Simulation summary

Calculations on MgZn5Se2Te4 in P3m1 with r2SCAN yield an average volume per atom of 27.4 A^3/atom. With r2SCAN, we obtain for zinc-blende InSb in F-43m a total-energy difference E − E_C2/m of -378.1 meV atom⁻¹. Calculations on MgZrCoRh in P-42m (on the lattice of MgZrRuRh) with HSE06 yield a computed band gap of 0.00 eV. Calculations on TiW₂Mn in P4/nmm ((001) in-plane biaxial strain of +2.4%) with r2SCAN yield an electronic density of states near the Fermi level (within about 0.2 eV) of 0.529 states/eV per atom, a strain energy of 23.08 meV atom⁻¹ and a direction-averaged in-plane stress σ_ip (positive for tension) of 10.43 GPa.